First-principles data

InP$_{2}$S$_{6}$ (R3, rhombohedral) was studied in r²SCAN+rVV10, where its relative change in magnetic moment per unit volumetric strain, (dM/M)/(dV/V) equals 0.49 and its modulus of hydrostatic compression equals 20.8 GPa.